DFT results

crystal & symmetry & case & method & remark & ΔHf [eV/atom] & measured \\
\hline
LaCrH6 & R-3m & - & DFT-HSE06 & not the ground state & -0.31 & - \\
Ni2AgPb & I4/mmm & - & DFT-r2SCAN & - & 0.22 & - \\
La4CuPdSn8 & Cm & - & DFT-r2SCAN & - & -0.75 & - \\
La2IrGe & P21/m & - & DFT-PBEsol & - & -0.75 & - \\
Rb3RhClF5 & Cm & - & DFT-PBEsol & - & -2.19 & - \\
ScBiO2 & R-3m & - & DFT-PBEsol & - & -2.45 & - \\
TaMoTe4 & Amm2 & - & r2SCAN+rVV10 & - & -0.33 & - \\
W2TaS4Te2 & P3m1 & - & r2SCAN+D3(BJ) & doubtful: it includes the strain energy of another functional's geometry & -0.69 & - \\
ordered Sn0.125Ge0.625Si0.25 & Pmm2 & - & DFT-PBEsol & - & 0.04 & - \\
MgSn5Se6 & C2/m & - & optPBE-vdW & doubtful: it includes the strain energy of another functional's geometry & -0.58 & - \\
Ti2VSi2 & P4/mbm & - & SCAN+rVV10 & doubtful: it includes the strain energy of another functional's geometry & -0.74 & - \\
ordered CsMgZn3As1.5P1.5 & C2 & C2 ordering, 67% unlike pairs & DFT-HSE06 & - & -0.49 & - \\
MnFe3PtNi & Pm & - & vdW-DF2 & doubtful: it includes the strain energy of another functional's geometry & 0.16 & - \\
VCu3 & Pmmn & - & DFT-PBEsol & - & 0.14 & - \\
VSe5 & Cmcm & FM & vdW-DF-cx & doubtful: it includes the strain energy of another functional's geometry & -0.31 & - \\
CsHF2 & P6_3/mmc & - & DFT-r2SCAN & - & -2.39 & CsHF2 (I4/mcm): formation enthalpy -923.8 kJ/mol (single crystal, 298 K) \\
Sc5SnTe4 & I4/m & - & TPSS & doubtful: it includes the strain energy of another functional's geometry & -1.10 & - \\
AlB2N2Sb & Imm2 & - & DFT-r2SCAN & - & -0.43 & - \\
CeCu2Al3 & P6/mmm & - & DFT-PBEsol & - & -0.39 & - \\
In3Ga2Sb5 & I-4m2 & - & DFT-r2SCAN & - & -0.22 & - \\
Y2Mn3FeSi4 & P-4m2 & - & DFT (LDA) & doubtful: it includes the strain energy of another functional's geometry & -0.68 & - \\
TiCr5Ga2 & P-4m2 & - & DFT-HSE06 & doubtful: it includes the strain energy of another functional's geometry & 0.63 & - \\
KLaSn2O6 & I-42m & - & DFT-r2SCAN & - & -2.38 & - \\
ordered LiCNSe0.5S0.5 & Pm & - & DFT-PBEsol & - & -0.27 & - \\
CsGaCl3 & Pm-3m & - & DFT-PBEsol & - & -1.47 & - \\
AgCuCl6 & P312 & - & vdW-DF2 & - & -0.42 & - \\
SeS2 & Pa-3 & - & PET-OMat-S (machine-learned potential) & doubtful: it includes the strain energy of another functional's geometry & 0.55 & - \\
GaAlO3 & Cmc2_1 & - & r2SCAN+D3(BJ) & - & -2.65 & - \\
ordered Ta0.5Nb0.5VO3 & R3 & FM & BLYP & doubtful: it includes the strain energy of another functional's geometry & -2.47 & - \\
YZrPt6 & P4/mmm & - & DFT-HSE06 & - & -1.22 & - \\
Sc4N2Se3 & C2/m & - & revTPSS & doubtful: it includes the strain energy of another functional's geometry & -1.80 & - \\
U2N2S & P-3m1 & - & MACE-MPA-0 (machine-learned potential) & - & -1.62 & - \\